| crystal | case | method | work function [eV] |
|---|---|---|---|
| Ag3Au | film, in (111) orientation,, about 9 Å thick | GGA-PBE | 4.59 |